Calculated properties

Crystal & Space group & Case & Method & Change in total relaxation volume on association of the two defects [Å3] & Largest shift in position of any host atom [angstrom] & QTAIM atomic charge q(Ti) [e] & d$_{min}$(Ti-Cu) [angstrom] & Distance of the titanium atom from its nominal lattice position [angstrom] & QTAIM atomic charge q(B) [e] \\
\hline
Cu & Fm-3m, cubic & pair of substitutional titanium (replacing copper) and interstitial boron atoms, separated by 2.59 Å, 3 host atoms adjacent to both, 6 Cu around B, 108-site supercell & DFT (r2SCAN) & 0.0 & 0.34 & 1.43 & 2.60 & 0.16 & -0.35 \\